DFT results

RPBE on rescaled r2SCAN geometries predicts that the V_Co–Br complex in cobalt monosilicide (CoSi) (P2_13, No. 198) (remark: not checked against measurements; the small cell strains the interstitial, raising its energy) has a log10 of the vacancy concentration per host atom required to trap 50% of the Br at 100 °C of -52.4, a log10 of the vacancy concentration per host atom required to trap 50% of the Br at 400 °C of -29.2 and a log10 of the vacancy concentration per host atom required to trap 50% of the Br at 800 °C of -18.5.

RPBE on rescaled r2SCAN geometries predicts that the V_Ru–Br complex in ruthenium monosilicide (RuSi) (Pm-3m, No. 221) (remark: not checked against measurements; the small cell strains the interstitial, raising its energy) has a log10 of the vacancy concentration per host atom required to trap 50% of the Br at 100 °C of -65.6, a log10 of the vacancy concentration per host atom required to trap 50% of the Br at 400 °C of -36.4 and a log10 of the vacancy concentration per host atom required to trap 50% of the Br at 800 °C of -22.9.